DFT results

| Compound | Symmetry | Method | Width of the hyperbolic frequency range [eV] | Interband ε2 averaged over 800–2500 nm |
|---|---|---|---|---|
| AuGaSn2 | R3m | DFT-r2SCAN | 0.00 | 57 |